Computed values

| Crystal | Symmetry | Case | Functional | Remark | Result |
|---|---|---|---|---|---|
| a-HfO<sub>2</sub> (6.7 OH/nm²) | - | reaction [C4H9O3P]H* + Ru(EtCp)2 → [C4H9O3P]Ru(EtCp)* + EtCpH (Ru(EtCp)2 = bis(ethylcyclopentadienyl)ruthenium) at a full inhibitor layer of butylphosphonic acid (bound by BuPO3H2 + OH* → PC4H10O3* + H2O; 3.3 per nm²), less one molecule per cell,, 1.19 nm² cell, gas at 10 Pa | transition-state theory on HSE06-D3(BJ)//r2SCAN+rVV10 | not checked against measurements; from a constrained structure, not a true saddle; one patch of a glass that a learned potential made; with estimated vibrations | log10 of the rate constant of the reaction from the adsorbed state in s⁻¹ (250 °C) -18.3 |
| Si<sub>36</sub>N<sub>22</sub>C<sub>28</sub>H<sub>54</sub> model of a-SiCN:H at 39 at% H | - | one CO molecule, at one cell's bottleneck, in a ring of 13 Si, 10 C and 3 N atoms, centred 1.81 Å from the nearest atom of the undisturbed glass, closest contact O to H 2.27 Å | PBE0-D3(BJ) on r2SCAN+rVV10 geometries | not checked against measurements; the glass is a bond-switching model; for the intact gas, which may also react with the glass | barrier to permeation (highest point of the easiest path through the glass, relative to the free gas) 0.39 eV; barrier to diffusion (highest point of the easiest path through the glass, relative to the lowest site) 0.72 eV |
| the reaction Si3H8* → SiH3SiHSiH3* + H* on Ru/Si-terminated CsCl-type RuSi(110) precovered with 1.2 dmbd per nm² | - | 1.7 nm² cell, dmbd: 2,3-dimethylbutadiene | optB88-vdW//rev-vdW-DF2 | the same calculation in rev-vdW-DF2 missed its lab check on clean surfaces' barriers; the surface itself rearranges | energy of the transition state relative to the gas-phase reactant -2.58 eV |
| O-precovered Ru(0001) (0.25 ML, hcp sites, 2×2) | - | surface Ru atom (bonded to 9 Ru, and to P of the adsorbate; 1.2 Å below the adsorbate-free surface's top heavy atom) beside intact adsorbed PH3, coverage 0.99 per nm² | r2SCAN on r2SCAN+rVV10 geometries | at best metastable, as a reacted form is lower | Bader charge of Ru (ground state) -0.06 e; Bader charge of Ru (with the core hole, counting its charge) -0.36 e |
| a shorted capacitor of tetragonal (P4mm) KNbO3 (001) between Pd(001) electrodes | - | 17 cation planes thick, ending in NbO2, fcc Pd strained to fit the film, abrupt single-domain model | r2SCAN+rVV10 | not checked against measurements; carriers spilled into the film in r2SCAN+rVV10, so barriers and fields reflect a pinned band edge, not the interface | out-of-plane polarization in the film's middle as a share of the bulk's 81 % |
| zinc-blende aluminum monophosphide | F-43m, No. 216 | Cu<sub>i</sub>, charge +1, no free-carrier scattering, 1e20 defects/cm³ | r2SCAN + T-matrix and Boltzmann transport | this method missed its lab check on dopants that give free carriers; the defect's scattering is probably a little low | mean phonon-defect scattering rate (1 THz) 0.27 ns⁻¹; mean phonon-defect scattering rate (1.5 THz) 2.7 ns⁻¹; mean phonon-defect scattering rate (2 THz) 37 ns⁻¹; mean phonon-defect scattering rate (3 THz) 68 ns⁻¹; mean phonon-defect scattering rate (4 THz) 74 ns⁻¹; mean phonon-defect scattering rate (6 THz) 57 ns⁻¹ |
| α-quartz silicon(IV) oxide | - | Se<sub>O</sub>, charge -1, spin 1/2, about C1 symmetry, nucleus: Se with 2 Si at 2.15 to 2.43 Å, part of the defect, 2.43 Å from the atom with the most spin | HSE06 hybrid DFT | this charge is never the stable one | net spin on the atom (in its Voronoi cell) 0.231 electrons; net s spin on the atom (in its PAW sphere) 0.009 electrons; net p spin on the atom (in its PAW sphere) 0.141 electrons; net d spin on the atom (in its PAW sphere) 0.006 electrons |
| bare (111) face of copper | - | inhibitor layer of FC6H4NH2 (bound by FC6H4NH2 → C6H5NF* + ½ H2), 1.48 nm² cell | r2SCAN+rVV10 | this method missed its lab check on layers' densities and losses | reaction energy per added molecule (from 0 to 0.7 per nm²) -0.48 eV; reaction energy per added molecule (from 0.7 to 1.3 per nm²) -0.46 eV; reaction energy per added molecule (from 1.3 to 2 per nm²) -0.42 eV; reaction energy per added molecule (from 2 to 2.7 per nm²) -0.43 eV; reaction energy per added molecule (from 2.7 to 3.4 per nm²) -0.42 eV; reaction energy per added molecule (from 3.4 to 4 per nm²) -0.39 eV |